First-principles data

## ZnBeTe₂ in P3m1, trigonal, ε_biax = -1.5% in the (0001) plane
HSE06+BSE results
n_BSE(589 nm): 3.115